Task: estimate the r²SCAN-D4//ωB97X-D3(BJ) result for the gas-phase ion-pair dissociation e⁻ + CH₂=CF → C₂HF⁺ + H⁻ + e⁻ (parent molecule: 1-fluorovinyl radical) (remark: not checked against measurements).
Answer: minimum energy thermochemically required for the reaction at 0 K 12.63 eV